First-principles data

O vacancy in an a-Al2O3 stack contacted on both sides by TiN(001) electrodes, 7.1 angstrom from the electrode's outer atomic plane at interface no. 1, inside non-crystalline Al2O3, bonding partners 3 Al, 8.6×10¹³ per square centimetre | DFT-r2SCAN (remark: one site in one model; includes a wider rearrangement of the stack; not checked against measurements) | energy of O uptake by the electrode from this site onto an interior N site, the N relocating towards or into the interface (negative when downhill) 4.85 eV
V_O in a TiN(001)/m-ZrO2(010)/TiN(001) stack, site in the monoclinic-phase ZrO2 film with 3 Zr bonds, 7.2 Å from the electrode's outermost plane at interface 1, 9.2×10¹³ cm⁻² | LAK (remark: one site in one model; includes a wider rearrangement of the stack; not checked against measurements) | scavenging energy to move this site's O into the electrode (negative if favourable) (on an inner site of the electrode's N in its middle plane, which is pushed towards the interface or into it) 7.44 eV